First-principles data

- polar orthorhombic (Pca21) Hf0.5Zr0.5O2 with B on 6.25% of the cation sites and compensating vacancies on 1.56% of the O sites, stress-free, one quasi-random Hf15Zr15B2O63 cell, uniform polarization reversal with oxygen crossing the cation planes, through Pbcm: r2SCAN+rVV10 (remark: not checked against measurements) barrier height for polarization switching 227.8 meV per formula unit, E_reversed − E_initial (dopants fixed in place) 19.1 meV per formula unit, switched charge density along c divided by two (P_s) 74.8 μC/cm²
- Si₀.₇₅Ge₀.₂₅(001)-(2×1) with H background coverage around the reaction site, fully strained to Si (−1.0%), reaction SiHCl3(g) → SiHCl2* + Cl* (dissociative adsorption; SiHCl2 goes to the Ge atom and Cl to the Si atom) at the two atoms of one dimer (bare Si and bare Ge), surface supercell of 2.36 nm²: transition-state theory on r2SCAN+rVV10 (remark: this method missed its lab check on barriers; one random arrangement of the alloy) log10 of the rate constant in s⁻¹ from the adsorbed state at 800 °C 10.5, log10 of the rate constant in s⁻¹ from the adsorbed state at 1000 °C 10.7
- clean silicon (001) 2×1 surface with one tin atom just beneath the site, reaction PH3(g) → PH2* + H* (dissociative adsorption) at the two atoms of one dimer (bare Si and bare Si), surface supercell of 2.36 nm²: rev-vdW-DF2//r2SCAN+rVV10 (remark: r2SCAN+rVV10 missed its lab check on barriers) ΔE_TS with reactants at infinite separation as reference -0.40 eV, ΔE‡_rev 1.68 eV
- Y-doped orthorhombic Pbcn HfO₂ with 6.25% of cation sites doped and charge-compensating O vacancies on 1.56% of O sites, no applied stress, one SQS realization with cell contents Hf₃₀Y₂O₆₃: HSE06 on r2SCAN+rVV10 geometries (remark: not checked against measurements) highest occupied level relative to that of the polar Pca2_1 phase, aligned at the anions -0.31 eV, CBM relative to the polar Pca21 phase's CBM, anion-aligned -0.23 eV
- corundum (Al₂O₃), Al-site vacancy, spin state with total moment 3 μB for defect charge 0 and 2 μB for defect charge -1: DD-r2SCAN + one-dimensional multiphonon theory with HSE06 coupling (remark: the spin is unsure; the carrier changes its orbital on the way; from an extrapolated curve; other routes probably dominate; such values missed their lab check badly, and real capture can be far faster) σ_p(T = 300 K) for direct multiphonon capture of a hole at a defect of charge -1 1.6e-17 cm²
- Si(100)-(2×1), with one F on each dimer atom, etch step (*Si)2(*SiF)SiF + F2(g) → (*Si)(*SiF)SiF2 + *SiF (F2 breaking the Si-Si back bond; biaxially strained by +2%), 1.23 nm² cell: r2SCAN+rVV10 ΔZPE_rxn (separated reactants → product) 0.08 eV
- gas-phase dissociation InHMeCl⁻ → InHMe + Cl⁻: ωB97M-V//ωB97X-D3(BJ) (remark: not checked against measurements) energy change on dissociation at 0 K 1.63 eV
- Ru on Cu's site in amorphous Cu50Zr50, mean over sites: RPBE on r2SCAN geometries (remark: not checked against measurements; a learned potential made the glass; some hops end in hardly any well; only 2 sites gave a value; sites were chosen for an easy hop of the host's atom) hopping barrier to a neighbouring vacant Cu site 1.13 eV
- gaseous Ni(NMe2)⁻, triplet, anion of: (dimethylamido)nickel: r2SCAN-D4//ωB97X-D3(BJ) (remark: the singlet is spin-contaminated, so the true gap is probably about twice this; a ground state's spin is unsure) ΔE(triplet → singlet) excluding zero-point energy 0.26 eV
- MgO [Fm-3m], Cr on Mg's site, charge +1, 3 unpaired electrons: hybrid DFT (HSE06) isotropic on-site force constant of Cr 23.4 eV/Å²
- YAl2Ge2 [P-3m1], r2SCAN structure: PBEsol + Boltzmann transport with a constant relaxation time (remark: the same calculation in r2SCAN missed its lab check on Hall coefficients for a constant mean free path; so anisotropic that a polycrystal's value can lie far from the mean) ordinary Hall effect (OHE) coefficient in a weak a-axis magnetic field at 295 K (negative for electrons) -3.62 ×10⁻¹⁰ m³/C, normal Hall coefficient at 295 K in a weak magnetic field parallel to c (negative for n-type conduction) -1.46 ×10⁻¹⁰ m³/C, ordinary Hall effect (OHE) coefficient averaged over orientations at 295 K (weak field, negative for electrons) -2.90 ×10⁻¹⁰ m³/C
- Ta [Im-3m], randomly placed interstitial C atoms, 6.0 per 100 lattice sites: DFT-PBEsol ρ_calc 16.7 g/cm3, relative volume difference from the pristine crystal with the same number of sites (uncertain by 0.5 percentage points or more) 2.8 %